Calculations on the reaction Mg(tfac)* + F* + Htfac(g) → Mg(tfac)2* + HF(g) (tfac = trifluoroacetylacetonate) at a top Mg atom (originally bonded to 5 F) on MgF2 surface with (110) orientation (1.58 nm² cell) with ωB97M-V//r²SCAN+rVV10 (remark: not checked against measurements; a state may be metastable) yield a ΔE_uptake of the ligand of 0.38 eV.

Calculations on Be on Y's site in YAG (Y3Al5O12) in Ia-3d (in the growth that favours it most, with chemical potentials relative to the elements of -4.85 eV for Be and -8.32 eV for Y) with r²SCAN with HSE06 band edges (remark: not checked against measurements) yield a formation energy (charge -1, Fermi level at VBM) of 5.63 eV and a ΔHf (EF = E_VBM + Eg/2) of 2.50 eV.

With r²SCAN+rVV10//rev-vdW-DF2, we obtain for the dissociation of adsorbed HCHO to adsorbed HCO and H on Rh(111) with 1.9 preadsorbed acetylacetonate ligands per nm² (1.57 nm² cell, acac: acetylacetonate) (remark: the same calculation in rev-vdW-DF2 missed its lab check on clean surfaces' barriers; any barrier to entering the layer is left out; the slab's lower magnetic state isn't used) an ETS relative to the gas-phase reactant of -1.25 eV.

Calculations on silver replacing zinc paired with a lithium interstitial defect (Ag_Zn–Li_i) in zincite (ZnO) (charge 0, Cs symmetry, local vibrational mode: the 5th highest of 6, mostly of atoms other than the defect's Li, in a phonon gap) with DFT (r2SCAN) (remark: its lab check passed, but had no case like this) yield a harmonic vibrational frequency of 317 cm⁻¹ and a harmonic vibrational frequency with ¹⁸O substituted for ¹⁶O at an O site 1.83 Å from the defect Li atom of 308 cm⁻¹.

Calculations on an O atom (bonded to 1 In and 2 Ga; 4.00 Å from the defect) at interstitial H (charge -1; as a hydroxyl; nearest metals Ga at 2.4 Å, In at 2.5 Å, In at 2.7 Å, In at 2.9 Å and In at 3.0 Å) in non-crystalline In-Ga oxide of metal composition In:Ga = 2:1 with DFT (r2SCAN) (remark: not checked against measurements; a learned potential made the glass; the structure isn't a minimum in HSE06; it may ionize in a larger cell; metals trap two of the electrons, and in HSE06 such forms are almost never as stable as charge +1; without the cell's charged background, about 0.2 eV higher per unit of positive charge; with the core hole its sign may differ) yield an initial-state oxygen 1s core-electron binding energy minus its mean value in the film without defects of 0.02 eV and an initial-state O 1s core-level binding energy shift relative to the same atom in the defect-free structure of 0.07 eV.

With r²SCAN+rVV10, we obtain for Ta-doped Cu(111)/bilayer graphene coincidence interface (substituting on the most compressed Cu site, one solute atom per 0.66 nm², matched at 12:13 surface cells, rotated by 16.1°, graphene strained by -1.5% and -1.5%) (remark: not checked against measurements; an idealized interface, with no sites tried inside the graphene) a segregation energy ΔE_seg from a bulk Cu substitutional site (negative if bound) of 0.00 eV.

With LAK on r²SCAN geometries, we obtain for a Ga atom (bonded to 4 O; 3.70 Å from the defect) at an O vacancy (charge 0; the missing O was bonded to 2 In and 1 Ga; nearest metals Ga at 1.5 Å, In at 1.7 Å, In at 2.2 Å, Ga at 3.3 Å and Ga at 3.5 Å) in amorphous 1:1:2 indium-gallium-zinc oxide (remark: such values missed their lab check; a learned potential made the glass) a NQCC C_Q for Ga-71 of -13.7 MHz.

With r²SCAN on HSE06 geometries, we obtain for beryllium replacing gallium paired with the gallium vacancy (Be_Ga–V_Ga) in alpha-GaN (charge -2, spin 1, about C1 symmetry, nucleus: N with 3 Ga at 1.92 to 1.93 Å, 3.63 Å from the atom with the most spin) (remark: in a test radical the isotropic part was over 25% off the all-electron value) a ¹⁴N isotropic hyperfine coupling constant of 29.4 MHz and a ¹⁴N anisotropic hyperfine constant b (A∥ = a + 2b) of 18.0 MHz.